First-principles data

[DFT (r2SCAN)] Ca3Ni7Zn2 (space group R-3m, #166): average net Bader charge per Ca atom = 1.29 e, average net Bader charge per Ni atom = -0.55 e, average net Bader charge per Zn atom = -0.02 e
[r2SCAN+U] Zr11VO24 (space group P1): average net Bader charge per Zr atom = 2.68 e, average net Bader charge per V atom = 2.20 e, average net Bader charge per O atom = -1.32 e
[DFT (r2SCAN)] RuPd (space group P4/nmm, #129): average net Bader charge per Ru atom = 0.14 e, average net Bader charge per Pd atom = -0.14 e
[DFT (r2SCAN)] LiBiAs2O7 (space group C2, #5): average net Bader charge per Li atom = 0.92 e, average net Bader charge per Bi atom = 2.10 e, average net Bader charge per As atom = 2.84 e, average net Bader charge per O atom = -1.24 e
[DFT (r2SCAN)] NbO2 (space group C2, #5): average net Bader charge per Nb atom = 2.42 e, average net Bader charge per O atom = -1.21 e
[DFT (r2SCAN)] Mg5Pd3 (space group I4/mcm, #140): average net Bader charge per Mg atom = 1.51 e, average net Bader charge per Pd atom = -2.52 e
[r2SCAN+rVV10] Fr3RbS2 (space group P-4m2, #115): average net Bader charge per Fr atom = 0.74 e, average net Bader charge per Rb atom = 0.79 e, average net Bader charge per S atom = -1.50 e
[DFT (r2SCAN)] ErNb6Sn5 (space group R-3m): average net Bader charge per Er atom = 1.53 e, average net Bader charge per Nb atom = 0.46 e, average net Bader charge per Sn atom = -0.86 e